DFT results

- TiRuNi2Si5 (P3m1, no. 156): PET-OMat-S (machine-learned potential) bulk modulus K 153 GPa